Relaxed structures from a DFT study of these cases:
- an O dangling bond (backed by one Si) with added F near the interface of SiO2 on the polar faces of 4H-SiC
- an O dangling bond (backed by one Si) near the interface of SiO2 on the polar faces of 4H-SiC

They can include metastable forms and reference structures, such as a clean host or a free molecule. Learned potentials proposed many of the starting structures, and made any amorphous part.

A periodic cell (C91FH7O63Si120), relaxed in r2SCAN:
282
Lattice="11.0972 0 0 -0.4268 11.089 0 -0.8096 0.6209 25.9901" pbc="T T T"
C 4.062 4.638 0.509
C 4.93 1.638 0.638
C 3.169 7.627 0.624
C 7.959 1.043 0.729
C 0.971 5.304 0.722
C 6.157 6.865 0.696
C 8.275 9.028 0.697
C 10.849 0.113 0.756
C 1.885 2.384 0.753
C 10.013 3.053 0.778
C 7.032 3.891 0.773
C 9.181 6.068 0.809
C 0.181 8.29 0.797
C 5.302 9.817 0.778
C 2.315 10.561 0.752
Si 3.624 2.9 1.231
Si 2.753 5.855 1.168
Si 6.594 2.176 1.341
Si 5.739 5.132 1.293
Si 7.853 7.322 1.348
Si 4.876 8.087 1.33
Si 1.893 8.819 1.338
Si 7.032 10.322 1.265
Si 1.458 0.662 1.373
Si 0.605 3.581 1.377
Si 8.736 4.318 1.385
Si -0.227 6.586 1.43
Si 9.982 9.5 1.372
Si 4.032 11.044 1.355
Si 9.632 1.366 1.488
C 2.749 5.843 3.122
C 6.593 2.15 3.228
C 3.618 2.898 3.158
C 5.728 5.111 3.192
C 7.874 7.319 3.23
C 4.877 8.071 3.213
C 1.903 8.805 3.226
C 7.033 10.311 3.185
C 4.033 11.036 3.234
C 1.467 0.668 3.253
C 9.6 1.387 3.323
C 0.617 3.609 3.256
C 8.734 4.355 3.257
C -0.223 6.571 3.283
C 9.999 9.521 3.253
Si 5.309 3.386 3.838
Si 2.339 4.125 3.817
Si 4.447 6.34 3.82
Si 1.495 7.071 3.847
Si 6.59 8.57 3.833
Si 6.169 0.428 3.855
Si 3.183 1.178 3.852
Si 0.209 1.895 3.915
Si 8.297 2.631 3.885
Si 10.444 4.843 3.887
Si 7.437 5.593 3.852
Si 9.58 7.803 3.884
Si 3.605 9.306 3.86
Si 0.617 10.026 3.875
Si 8.725 10.75 3.893
C 6.168 0.415 5.749
C 5.312 3.378 5.739
C 2.341 4.123 5.73
C 7.441 5.593 5.743
C 4.452 6.341 5.725
C 1.492 7.071 5.743
C 6.588 8.563 5.733
C 3.182 1.171 5.755
C 0.199 1.895 5.789
C 8.295 2.629 5.765
C 10.441 4.847 5.766
C 9.583 7.805 5.766
C 3.606 9.302 5.755
C 0.62 10.027 5.77
C 8.723 10.753 5.774
Si 1.48 0.666 6.401
Si 9.577 1.393 6.384
Si 6.584 2.135 6.375
Si 3.611 2.89 6.384
Si 0.638 3.626 6.379
Si 8.726 4.358 6.371
Si 5.728 5.108 6.359
Si 2.761 5.842 6.38
Si -0.218 6.576 6.37
Si 7.863 7.325 6.362
Si 4.883 8.064 6.369
Si 1.906 8.796 6.387
Si 10.009 9.53 6.397
Si 7.014 10.276 6.393
Si 4.035 11.024 6.387
C 8.729 4.355 8.249
C 5.725 5.109 8.244
C -0.215 6.58 8.247
C 7.86 7.33 8.238
C 1.477 0.668 8.29
C 9.575 1.39 8.257
C 6.58 2.125 8.259
C 3.612 2.884 8.283
C 0.642 3.626 8.258
C 2.757 5.839 8.279
C 4.884 8.061 8.264
C 1.905 8.794 8.277
C 10.01 9.533 8.281
C 7.013 10.278 8.285
C 4.033 11.018 8.284
Si 6.991 3.855 8.841
Si 9.16 6.112 8.83
Si 7.873 0.916 8.917
Si 4.881 1.65 8.939
Si 1.908 2.399 8.925
Si 10.038 3.104 8.854
Si 4.032 4.606 8.92
Si 1.051 5.345 8.913
Si 6.162 6.829 8.891
Si 3.186 7.563 8.919
Si 0.196 8.299 8.904
Si 8.295 9.044 8.905
Si 5.307 9.781 8.921
Si 2.329 10.52 8.915
Si -0.666 11.264 8.909
C 10.049 3.092 10.715
C 6.982 3.844 10.692
C 9.159 6.115 10.679
C 7.877 0.919 10.828
C 1.905 2.406 10.831
C 4.035 4.606 10.828
C 1.049 5.34 10.822
C 6.163 6.825 10.789
C 3.189 7.564 10.826
C 0.191 8.292 10.795
C 8.294 9.041 10.8
C 5.308 9.779 10.825
C 2.324 10.519 10.801
C -0.671 11.271 10.8
C 4.878 1.646 10.869
Si 8.73 4.35 11.111
Si 1.47 0.67 11.412
Si 5.768 5.088 11.397
Si -0.26 6.558 11.405
Si 7.879 7.295 11.395
Si 1.893 8.796 11.427
Si 10.011 9.54 11.404
Si 7.018 10.275 11.444
Si 9.586 1.423 11.461
Si 6.603 2.158 11.457
Si 3.597 2.897 11.505
Si 0.602 3.62 11.463
Si 2.761 5.839 11.463
Si 4.898 8.056 11.469
Si 4.018 10.992 11.478
C 8.734 4.333 12.835
C 1.475 0.671 13.264
C 5.811 5.073 13.279
C -0.289 6.53 13.307
C 7.897 7.266 13.292
C 1.873 8.792 13.305
C 10.012 9.555 13.274
C 7.017 10.273 13.332
C 9.585 1.449 13.439
C 6.616 2.167 13.395
C 0.563 3.625 13.414
C 2.778 5.852 13.373
C 4.915 8.048 13.413
C 4.015 10.97 13.395
C 3.579 2.913 13.467
Si 7.633 5.433 13.81
Si 8.357 2.872 13.894
Si 10.192 4.787 13.862
Si 4.549 6.292 13.932
Si 1.415 7.068 13.909
Si 9.592 7.811 13.857
Si 0.613 10.046 13.898
Si 8.726 10.776 13.938
Si 6.16 0.414 13.96
Si 3.16 1.136 13.964
Si 0.232 1.872 14.008
Si 5.342 3.404 13.969
Si 6.657 8.52 13.971
Si 3.552 9.209 14.042
Si 2.243 4.186 14.058
C 8.715 4.404 15.158
H 1.254 7.14 15.356
O 9.532 7.942 15.49
O 0.659 10.219 15.544
O 6.024 0.389 15.579
O 2.975 0.998 15.593
O 0.476 1.686 15.643
O 5.499 3.612 15.605
O 4.787 6.157 15.564
O 6.979 8.555 15.607
O 8.716 10.514 15.57
O 2.002 4.463 15.683
O 3.331 8.927 15.665
Si 8.478 9.003 16.136
Si 1.53 0.559 16.224
H 8.703 4.444 16.243
Si 5.186 4.907 16.526
Si 6.132 0.696 17.139
Si 2.403 5.113 17.121
O 2.435 6.729 17.107
Si 3.078 8.222 17.121
O 7.311 1.794 17.324
O 3.892 4.564 17.434
O 6.293 5.273 17.645
O 9.714 1.332 17.694
O 8.746 8.955 17.706
O 4.793 1.382 17.752
O 4.539 8.14 17.803
O 1.27 11.488 17.822
O 6.05 10.378 17.877
O 2.096 9.077 18.085
Si 8.448 2.161 18.385
O 1.527 4.573 18.377
O 8.767 3.744 18.484
F -0.393 1.715 18.69
O 8.964 6.467 18.686
Si 5.572 9.028 18.652
Si 8.399 7.973 18.935
Si 1.498 10.316 18.94
O 6.786 8.038 19.053
Si 4.571 2.179 19.152
Si 5.915 4.99 19.236
O 5.567 3.416 19.345
O 3.041 2.63 19.359
Si 8.738 5.056 19.461
O 0.074 10.027 19.647
Si 1.941 3.741 19.72
H 4.854 5.851 19.749
O 8.091 1.509 19.81
O 4.859 9.512 20.006
O 7.264 5.177 20.116
O 2.524 10.659 20.172
O 5.011 1.129 20.29
O 0.635 3.01 20.33
O 9.065 8.576 20.265
O 9.847 4.851 20.607
Si 4.075 10.74 20.682
Si 10.087 9.705 20.801
O 2.47 4.723 20.926
Si 8.66 1.192 21.29
Si -0.484 3.619 21.337
O 9.226 11 21.258
O 9.543 2.485 21.73
O 1.049 6.751 21.765
O -0.254 9.065 22.084
O 7.358 0.952 22.239
Si 1.655 5.309 22.207
O 4.534 10.662 22.235
O 0.403 4.289 22.54
Si 0.176 7.677 22.767
Si 5.622 11.535 23.081
O 9.953 6.82 23.202
O 2.527 5.576 23.543
O 5.211 1.588 23.825
O 8.837 4.466 24.091
O 1.117 7.955 24.061
O 4.07 3.711 24.208
O 9.769 2.037 24.314
O 5.088 5.989 24.317
O 3.93 8.176 24.266
O 6.671 8.258 24.272
O 2.399 10.125 24.334
O 8.704 10.383 24.325
O 6.157 10.668 24.322
O -0.002 11.235 24.328
O 2.612 1.587 24.361
Si 9.588 5.887 24.467
Si 3.678 5.191 24.619
Si 4.062 2.216 24.744
Si 5.32 7.517 24.819
Si 2.439 8.568 24.767
Si 7.314 9.677 24.836
Si 1.498 11.32 24.9
Si 9.632 11.629 24.884
Si 8.8 3.128 25.041
O 7.446 2.146 25.319
O -0.095 5.676 25.28
O 8.54 6.765 25.35
H 0.995 3.016 25.648
H 6.254 4.503 25.668
H -0.647 8.864 25.692
H 4.458 10.447 25.676

A periodic cell (C91FH7O63Si120), relaxed in r2SCAN:
282
Lattice="11.0972 0 0 -0.4268 11.089 0 -0.8096 0.6209 25.9901" pbc="T T T"
C 4.051 4.631 0.505
C 4.918 1.632 0.642
C 3.16 7.622 0.621
C 7.949 1.037 0.727
C 0.961 5.298 0.719
C 6.147 6.859 0.693
C 8.264 9.023 0.693
C 2.305 10.556 0.749
C 10.838 0.109 0.751
C 1.875 2.379 0.751
C 10.003 3.048 0.774
C 7.022 3.886 0.769
C 9.172 6.063 0.807
C 0.172 8.285 0.793
C 5.291 9.812 0.776
Si 3.614 2.895 1.231
Si 2.743 5.85 1.165
Si 6.584 2.171 1.339
Si 5.728 5.126 1.29
Si 7.843 7.317 1.345
Si 4.866 8.082 1.327
Si 1.884 8.814 1.335
Si 7.021 10.317 1.263
Si 1.448 0.658 1.37
Si 0.595 3.576 1.375
Si 8.727 4.313 1.382
Si -0.236 6.582 1.427
Si 9.972 9.496 1.367
Si 4.021 11.039 1.355
Si 9.621 1.361 1.485
C 2.74 5.839 3.119
C 6.584 2.147 3.227
C 3.609 2.894 3.157
C 5.719 5.108 3.189
C 7.865 7.315 3.226
C 4.868 8.068 3.21
C 1.895 8.801 3.223
C 9.99 9.517 3.249
C 7.024 10.308 3.183
C 4.024 11.032 3.233
C 1.458 0.665 3.25
C 9.592 1.384 3.32
C 0.608 3.605 3.253
C 8.726 4.352 3.254
C -0.232 6.568 3.28
Si 3.174 1.174 3.85
Si 5.3 3.383 3.836
Si 2.33 4.122 3.815
Si 7.428 5.59 3.848
Si 4.439 6.337 3.818
Si 1.486 7.068 3.845
Si 6.582 8.567 3.83
Si 6.161 0.425 3.853
Si 0.2 1.892 3.912
Si 8.288 2.628 3.882
Si 10.435 4.84 3.884
Si 9.572 7.801 3.881
Si 3.596 9.303 3.858
Si 0.609 10.023 3.872
Si 8.716 10.747 3.89
C 6.161 0.414 5.746
C 5.304 3.377 5.737
C 2.333 4.122 5.727
C 7.433 5.592 5.74
C 4.444 6.339 5.722
C 1.484 7.069 5.74
C 6.581 8.562 5.73
C 3.175 1.169 5.753
C 0.191 1.894 5.787
C 8.287 2.628 5.763
C 10.434 4.846 5.763
C 9.575 7.804 5.763
C 3.598 9.3 5.753
C 0.612 10.026 5.767
C 8.715 10.751 5.771
Si 1.472 0.665 6.398
Si 9.57 1.392 6.382
Si 6.576 2.135 6.373
Si 3.604 2.889 6.382
Si 0.63 3.625 6.377
Si 8.718 4.358 6.369
Si 5.72 5.107 6.357
Si 2.753 5.84 6.378
Si -0.226 6.575 6.367
Si 7.856 7.324 6.359
Si 4.875 8.063 6.367
Si 1.898 8.794 6.384
Si 10.001 9.528 6.394
Si 7.006 10.274 6.39
Si 4.028 11.023 6.385
C 8.722 4.356 8.246
C 5.718 5.11 8.242
C -0.221 6.58 8.244
C 7.854 7.331 8.235
C 1.471 0.668 8.287
C 9.568 1.39 8.254
C 6.573 2.126 8.256
C 3.605 2.884 8.281
C 0.636 3.627 8.255
C 2.751 5.84 8.277
C 4.878 8.062 8.263
C 1.898 8.794 8.275
C 10.003 9.533 8.278
C 7.006 10.278 8.282
C 4.027 11.02 8.282
Si 6.984 3.857 8.838
Si 9.154 6.113 8.828
Si 7.865 0.916 8.914
Si 4.874 1.651 8.938
Si 1.902 2.4 8.923
Si 10.031 3.105 8.85
Si 4.025 4.607 8.918
Si 1.044 5.345 8.91
Si 6.156 6.83 8.889
Si 3.18 7.564 8.916
Si 0.189 8.3 8.901
Si 8.288 9.045 8.903
Si 5.301 9.783 8.92
Si 2.325 10.52 8.912
Si -0.672 11.264 8.906
C 10.043 3.095 10.711
C 6.976 3.848 10.69
C 9.153 6.119 10.677
C 7.868 0.922 10.823
C 1.9 2.408 10.829
C 4.029 4.608 10.827
C 1.043 5.343 10.82
C 6.158 6.829 10.787
C 3.185 7.565 10.823
C 0.185 8.294 10.792
C 8.287 9.044 10.799
C 5.302 9.783 10.825
C 2.322 10.52 10.798
C -0.676 11.272 10.797
C 4.872 1.65 10.869
Si 8.724 4.354 11.108
Si 1.468 0.67 11.406
Si 5.763 5.092 11.396
Si -0.266 6.561 11.403
Si 7.873 7.299 11.395
Si 1.889 8.798 11.422
Si 10.005 9.542 11.402
Si 7.012 10.279 11.444
Si 9.578 1.424 11.452
Si 6.598 2.164 11.454
Si 3.592 2.9 11.508
Si 0.596 3.622 11.459
Si 2.755 5.842 11.461
Si 4.893 8.059 11.467
Si 4.014 10.997 11.481
C 8.73 4.339 12.833
C 1.475 0.669 13.255
C 5.807 5.08 13.278
C -0.294 6.533 13.307
C 7.892 7.271 13.293
C 1.871 8.795 13.297
C 10.008 9.557 13.273
C 7.013 10.28 13.334
C 9.575 1.451 13.421
C 6.612 2.178 13.388
C 0.558 3.625 13.409
C 2.774 5.856 13.371
C 4.91 8.054 13.411
C 4.013 10.98 13.404
C 3.575 2.919 13.477
Si 7.629 5.437 13.809
Si 8.353 2.876 13.888
Si 10.189 4.789 13.861
Si 4.545 6.299 13.931
Si 1.412 7.073 13.904
Si 9.587 7.815 13.859
Si 0.611 10.044 13.893
Si 8.723 10.781 13.936
Si 6.161 0.429 13.965
Si 3.152 1.142 13.974
Si 0.22 1.866 13.981
Si 5.342 3.413 13.975
Si 6.652 8.527 13.971
Si 3.548 9.218 14.036
Si 2.234 4.193 14.058
C 8.713 4.404 15.157
H 1.248 7.153 15.351
O 9.524 7.948 15.493
O 0.664 10.201 15.54
O 6.051 0.448 15.585
O 2.948 1.01 15.606
O 0.426 1.636 15.605
O 5.522 3.633 15.61
O 4.785 6.169 15.563
O 6.974 8.568 15.608
O 8.721 10.524 15.571
O 1.975 4.484 15.679
O 3.323 8.952 15.656
Si 8.473 9.014 16.137
Si 1.497 0.553 16.218
H 8.701 4.442 16.244
Si 5.181 4.922 16.532
Si 6.214 0.753 17.144
Si 2.393 5.143 17.111
O 2.437 6.759 17.093
Si 3.064 8.257 17.113
O 7.495 1.74 17.31
O 3.872 4.565 17.413
O 4.909 1.51 17.749
F -0.314 2.842 17.682
O 6.251 5.307 17.68
O 8.735 8.978 17.71
O 1.618 0.426 17.825
O 4.524 8.184 17.794
O 6.048 10.416 17.874
O 10.065 1.683 18.136
O 2.076 9.117 18.07
O 1.519 4.638 18.376
Si 8.508 2.207 18.462
O 8.564 3.805 18.601
Si 5.549 9.077 18.645
O 8.92 6.503 18.724
Si 8.366 8.015 18.949
Si 1.458 10.341 18.934
O 6.756 8.088 19.059
Si 4.551 2.244 19.156
O 2.986 2.622 19.289
Si 5.839 5.079 19.273
O 5.486 3.51 19.447
Si 8.637 5.13 19.543
O 0.042 10.032 19.647
Si 1.881 3.727 19.679
H 4.76 5.953 19.721
O 8.098 1.383 19.786
O 4.821 9.564 19.988
O 0.525 3.026 20.231
O 7.163 5.321 20.186
O 2.48 10.693 20.166
O 4.957 1.174 20.289
O 9.022 8.616 20.285
O 9.764 4.888 20.663
Si 4.031 10.781 20.672
Si 10.082 9.705 20.824
O 2.436 4.651 20.921
Si 8.644 1.159 21.298
Si -0.54 3.623 21.307
O 9.252 11.002 21.329
O 9.479 2.494 21.697
O 1.04 6.705 21.758
O -0.237 9.034 22.074
O 7.331 0.932 22.23
Si 1.634 5.257 22.198
O 4.49 10.683 22.225
O 0.377 4.24 22.516
Si 0.182 7.645 22.76
Si 5.597 11.522 23.078
O 9.949 6.805 23.2
O 2.505 5.526 23.535
O 5.207 1.574 23.843
O 8.824 4.459 24.089
O 1.126 7.924 24.05
O 4.081 3.701 24.216
O 9.755 2.03 24.3
O 5.067 5.986 24.309
O 3.925 8.18 24.262
O 6.667 8.24 24.271
O 2.379 10.116 24.328
O 8.69 10.378 24.322
O 6.136 10.641 24.306
O -0.014 11.231 24.325
O 2.603 1.582 24.36
Si 9.579 5.878 24.466
Si 3.664 5.177 24.615
Si 4.053 2.207 24.751
Si 5.31 7.509 24.816
Si 2.432 8.56 24.763
Si 7.302 9.666 24.831
Si 1.485 11.315 24.898
Si 9.619 11.624 24.878
Si 8.79 3.12 25.037
O 7.44 2.135 25.317
O -0.105 5.665 25.278
O 8.534 6.761 25.348
H 0.986 3.012 25.646
H 6.244 4.496 25.664
H -0.656 8.859 25.688
H 4.448 10.443 25.674

A periodic cell (C91FH7O63Si120, charge -1, net moment 1 μB), relaxed in HSE06:
282
Lattice="11.0972 0 0 -0.4268 11.089 0 -0.8096 0.6209 25.9901" pbc="T T T"
C 4.058 4.632 0.522
C 3.165 7.622 0.643
C 4.934 1.631 0.668
C 0.968 5.297 0.743
C 6.153 6.861 0.722
C 8.271 9.028 0.725
C 10.85 0.11 0.793
C 7.963 1.046 0.753
C 1.885 2.38 0.782
C 10.012 3.05 0.816
C 7.031 3.889 0.8
C 9.185 6.066 0.822
C 0.181 8.288 0.825
C 5.302 9.815 0.803
C 2.317 10.559 0.782
Si 2.751 5.849 1.188
Si 3.627 2.896 1.25
Si 5.734 5.128 1.31
Si 4.873 8.084 1.347
Si 7.032 10.325 1.289
Si 1.458 0.66 1.4
Si 6.595 2.174 1.37
Si 0.605 3.578 1.406
Si 8.737 4.319 1.41
Si 7.852 7.319 1.365
Si 1.894 8.816 1.361
Si 9.979 9.497 1.397
Si 4.033 11.042 1.38
Si 9.633 1.363 1.519
Si -0.227 6.582 1.454
C 2.75 5.842 3.141
C 3.62 2.899 3.178
C 5.727 5.111 3.211
C 7.876 7.317 3.247
C 4.877 8.07 3.231
C 1.905 8.803 3.247
C 7.033 10.313 3.208
C 1.469 0.669 3.277
C 6.593 2.152 3.254
C 0.619 3.609 3.282
C 8.735 4.358 3.281
C -0.221 6.57 3.306
C 9.999 9.52 3.277
C 4.035 11.036 3.257
C 9.601 1.388 3.351
Si 2.341 4.125 3.837
Si 4.448 6.34 3.838
Si 6.592 8.57 3.848
Si 6.171 0.43 3.876
Si 3.186 1.18 3.869
Si 0.21 1.896 3.936
Si 8.297 2.634 3.906
Si 5.309 3.388 3.858
Si 10.444 4.843 3.909
Si 7.436 5.594 3.87
Si 1.497 7.07 3.867
Si 9.581 7.801 3.902
Si 3.607 9.306 3.876
Si 0.62 10.026 3.891
Si 8.725 10.751 3.913
C 2.341 4.127 5.747
C 4.455 6.342 5.741
C 6.593 8.563 5.745
C 6.171 0.421 5.764
C 3.187 1.176 5.766
C 0.202 1.899 5.806
C 8.296 2.635 5.783
C 5.312 3.383 5.756
C 10.441 4.849 5.785
C 7.442 5.595 5.759
C 1.493 7.072 5.761
C 9.585 7.806 5.78
C 3.61 9.304 5.766
C 0.625 10.031 5.78
C 8.725 10.758 5.789
Si 1.486 0.672 6.409
Si 9.58 1.401 6.399
Si 6.585 2.143 6.394
Si 3.612 2.896 6.399
Si 0.637 3.629 6.398
Si 8.727 4.362 6.39
Si 5.732 5.11 6.379
Si 2.764 5.844 6.396
Si -0.219 6.577 6.389
Si 7.868 7.324 6.379
Si 4.886 8.067 6.38
Si 1.911 8.799 6.395
Si 10.013 9.533 6.399
Si 7.015 10.279 6.4
Si 4.038 11.028 6.396
C 1.487 0.678 8.29
C 9.58 1.403 8.268
C 6.58 2.138 8.275
C 3.612 2.893 8.293
C 0.639 3.631 8.274
C 8.73 4.359 8.263
C 5.733 5.112 8.261
C 2.765 5.844 8.289
C -0.217 6.581 8.264
C 7.869 7.329 8.255
C 4.888 8.067 8.269
C 1.912 8.801 8.277
C 10.015 9.54 8.27
C 7.013 10.282 8.281
C 4.036 11.024 8.285
Si 7.873 0.919 8.913
Si 4.876 1.654 8.943
Si 1.909 2.41 8.938
Si 10.031 3.123 8.884
Si 7.006 3.866 8.874
Si 4.04 4.613 8.936
Si 1.058 5.348 8.922
Si 9.16 6.097 8.865
Si 6.164 6.835 8.899
Si 3.19 7.57 8.925
Si 0.202 8.308 8.895
Si 8.302 9.054 8.895
Si 5.308 9.788 8.926
Si 2.335 10.527 8.918
Si -0.655 11.269 8.895
C 7.001 3.854 10.734
C 9.158 6.09 10.726
C 7.876 0.921 10.804
C 1.904 2.426 10.839
C 10.039 3.111 10.753
C 4.051 4.616 10.84
C 1.062 5.348 10.818
C 6.166 6.84 10.785
C 3.193 7.575 10.826
C 0.201 8.308 10.769
C 8.304 9.06 10.772
C 5.306 9.789 10.824
C 2.33 10.53 10.799
C -0.651 11.274 10.764
C 4.864 1.649 10.856
Si 8.728 4.337 11.266
Si 1.476 0.684 11.406
Si 9.603 1.399 11.417
Si 6.585 2.147 11.43
Si 5.784 5.109 11.42
Si -0.24 6.58 11.379
Si 7.884 7.324 11.369
Si 1.897 8.81 11.425
Si 10.024 9.553 11.375
Si 7.02 10.283 11.429
Si 3.601 2.908 11.516
Si 0.601 3.641 11.486
Si 2.771 5.85 11.466
Si 4.901 8.067 11.473
Si 4.016 11 11.493
C 8.718 4.277 13.052
C 1.476 0.698 13.247
C -0.254 6.581 13.235
C 7.909 7.331 13.222
C 10.032 9.568 13.229
C 9.608 1.388 13.324
C 6.584 2.135 13.325
C 5.843 5.114 13.3
C 1.879 8.817 13.298
C 7.015 10.287 13.307
C 0.556 3.665 13.435
C 2.789 5.87 13.364
C 4.919 8.064 13.407
C 4.005 10.979 13.416
C 3.595 2.932 13.468
Si 8.321 2.637 13.802
Si 9.613 7.841 13.811
Si 10.238 4.919 13.912
Si 7.663 5.571 13.861
Si 4.557 6.31 13.939
Si 1.428 7.093 13.885
Si 6.67 8.546 13.94
Si 0.614 10.076 13.892
Si 8.739 10.754 13.896
Si 6.152 0.414 13.971
Si 3.145 1.157 13.987
Si 0.215 1.889 13.984
Si 5.372 3.424 13.959
Si 3.551 9.219 14.05
Si 2.254 4.203 14.058
C 8.958 5.381 15.26
H 1.241 7.136 15.331
F 8.441 2.775 15.373
O 9.587 8.009 15.432
O 0.632 10.253 15.527
O 8.724 10.52 15.52
O 6.087 0.457 15.58
O 2.9 1.042 15.599
O 0.414 1.701 15.603
O 5.55 3.635 15.581
O 4.797 6.162 15.56
O 7.017 8.546 15.56
O 2.002 4.482 15.665
O 3.329 8.915 15.659
Si 8.503 9.02 16.108
Si 1.446 0.597 16.249
H 8.968 5.469 16.338
Si 5.203 4.909 16.523
Si 2.408 5.117 17.109
O 2.427 6.732 17.079
Si 3.068 8.224 17.126
Si 6.257 0.714 17.169
O 7.464 1.685 17.448
O 3.893 4.558 17.393
O 6.289 5.273 17.647
O 4.888 1.4 17.745
O 8.754 8.89 17.667
O 4.513 8.13 17.826
O 6.042 10.32 17.812
O 1.269 11.488 17.826
O 10.099 1.333 18.085
O 2.071 9.075 18.065
Si 8.768 2.017 18.399
O 1.536 4.574 18.352
O 8.794 3.705 18.464
Si 5.585 9.015 18.638
O 8.976 6.423 18.688
Si 8.406 7.926 18.913
Si 1.487 10.318 18.934
O 6.792 8.014 19.029
Si 4.585 2.181 19.131
Si 5.93 4.998 19.245
O 3.029 2.589 19.286
O 5.494 3.461 19.388
Si 8.749 4.974 19.431
Si 1.919 3.681 19.665
H 4.895 5.902 19.743
O 0.101 9.991 19.676
O 8.092 1.554 19.863
O 4.906 9.528 20
O 7.281 5.163 20.109
O 0.596 2.964 20.237
O 9.07 8.552 20.232
O 2.546 10.628 20.151
O 4.986 1.143 20.296
O 9.823 4.797 20.631
Si 4.09 10.742 20.662
Si 10.08 9.679 20.789
O 2.461 4.652 20.888
Si 8.677 1.167 21.28
Si -0.482 3.553 21.294
O 9.212 10.939 21.301
O 9.61 2.408 21.792
O 1.068 6.694 21.773
O -0.263 9.004 22.071
Si 1.662 5.235 22.173
O 4.545 10.662 22.224
O 7.386 0.931 22.281
O 0.427 4.213 22.5
Si 0.194 7.634 22.754
Si 5.638 11.52 23.073
O 9.981 6.782 23.23
O 2.539 5.494 23.52
O 5.216 1.549 23.855
O 1.142 7.927 24.049
O 8.826 4.463 24.147
O 4.129 3.697 24.259
O 5.078 5.992 24.34
O 3.931 8.182 24.297
O 6.678 8.242 24.318
O 6.148 10.644 24.331
O 2.621 1.587 24.401
O 9.769 2.038 24.373
O 2.385 10.119 24.366
O 8.706 10.379 24.378
O -0.003 11.242 24.37
Si 9.599 5.874 24.496
Si 3.679 5.172 24.619
Si 4.082 2.197 24.768
Si 5.315 7.515 24.844
Si 2.433 8.561 24.778
Si 7.308 9.676 24.859
Si 1.498 11.323 24.929
Si 9.63 11.628 24.918
Si 8.795 3.123 25.081
O -0.094 5.661 25.324
O 7.444 2.147 25.37
O 8.568 6.767 25.384
H 0.993 3.01 25.678
H 6.252 4.498 25.696
H -0.649 8.863 25.721
H 4.465 10.448 25.701
